DFT results

formula; symmetry; case; functional; volume per atom [Å^3/atom]
La2Mn2O3Te2; I4/mmm; -2.4% biaxial strain in the (100) plane; MACE-MPA-0 (machine-learned potential); 19.9